Simulation summary

Task: estimate the PBEsol result for NbCo4Al (F-43m).
Answer: Poisson's ratio (Hill average) 0.316, longitudinal speed of sound in a polycrystal 6.713 km/s, transverse speed of sound in a polycrystal 3.485 km/s and elastic Debye temperature 510.4 K